{"compound": "Sc₂Cr₃O₁₂ (scandium chromate)", "space_group": "Ia3̄d, No. 230", "method": "DFT (r2SCAN)", "remark": "without LO-TO splitting", "highest zone-center phonon frequency [cm-1]": 1038}
{"compound": "CuBe₂BS₄", "space_group": "I4̄2m, No. 121", "method": "hybrid DFT (HSE06)", "calculated band gap [eV]": 3.4}
{"compound": "RaBeCl₄", "space_group": "I4₁/a, No. 88", "method": "time-dependent LDA", "main peak of electron energy loss by TDDFT [eV]": 22.8}
{"compound": "HoLu₃", "space_group": "P6₃/mmc, No. 194", "system": "spin-unpolarized", "method": "DFT (r2SCAN)", "volume [Å³/atom]": 30}
{"compound": "PrHF₂", "space_group": "I4/mmm, No. 139", "method": "DFT (r2SCAN)", "remark": "4f moments left out", "net magnetic moment [μB/atom]": 0.0}
{"compound": "Bi3O2S2Cl", "space_group": "I4mm", "method": "r2SCAN+rVV10", "calculated least direct gap [eV]": 1.06}
{"compound": "BaSnF₆ (barium hexafluorostannate)", "space_group": "R3̄, No. 148", "method": "r2SCAN+rVV10", "volume [Å³/atom]": 14}
{"compound": "GaTeI", "space_group": "P2₁/c, No. 14", "method": "G0W0 from r2SCAN (with r2SCAN's spin-orbit coupling added)", "calculated least direct gap by G0W0 with spin-orbit coupling [eV]": 2.39, "calculated excess of the least direct gap over the band gap by G0W0 with spin-orbit coupling [eV]": 0.00}
{"compound": "Ag₃Ir(CN)₆ (silver hexacyanoiridate)", "space_group": "Cm, No. 8", "method": "DFT (r2SCAN)", "electronic permittivity": 2.90, "lowest optical vibration at Γ [cm⁻¹]": -5, "highest vibration at Γ, with the longitudinal shift [cm⁻¹]": 2306}
{"compound": "W(PO₄)N", "space_group": "Cmc2₁, No. 36", "method": "DFT (r2SCAN)", "calculated band gap [eV]": 1.9}
{"compound": "Li₆NI₃", "space_group": "R3̄, No. 148", "method": "HSE06+D3", "calculated least direct gap [eV]": 3.96, "density [g/cm³]": 3.70, "energy above competing phases [meV/atom]": 36}
{"compound": "In3AsTeSe2", "space_group": "Pmm2", "method": "DFT-PBE", "net magnetic moment [μB/atom]": 0.0}